According to PBEsol, NaBa4TlN2 (Cm) has a formation energy per atom of -0.43 eV per atom.
According to r2SCAN, Ba1 H3 Ra1 (P2$_{1}$/m) has a formation energy per atom of -0.50 eV per atom.